Computed values

GGA-PBEsol gives a neutral Li interstitial (Li<sub>i</sub>) in Ba<sub>2</sub>LaO<sub>6</sub>Ta in R-3 (supercell of 30 atoms) a calculated largest spacing between adjacent energy levels near the Fermi level of 3.728 eV and a calculated electronic gap between occupied and empty levels of 0.000 eV.
r²SCAN gives SiSn in P-6m2 a cell parameter a of 4.231 angstrom, a lattice constant c of 6.993 angstrom, a theoretical density of 4.496 g/cm³, an average nearest-neighbor distance of 2.485 angstrom and a minimum interatomic distance excluding H atoms of 2.369 angstrom.
r²SCAN gives a neutral Hg vacancy (V<sub>Hg</sub>) in Cd<sub>3</sub>HgSSeTe<sub>2</sub> in Cm (relative to the pure elements, supercell of 32 atoms) a defect formation enthalpy ΔH<sub>f</sub> of 2.2 eV.
GGA-PBEsol gives the (100) surface of MnP-type NiSi in Pnma (5.2 Å film) a WF of 5.0 eV. In experiments on NiSi (Pnma), the work function is 4.84 eV.